First-principles data

Q: What does r²SCAN give for SrIn3 (P63/mmc)?
A: The Sr 4d partial density of states at the Fermi level per eV per Sr atom is 0.58, the In 5s partial density of states at the Fermi level per eV per In atom is 0.064 and the In 5p partial density of states at the Fermi level per eV per In atom is 0.49.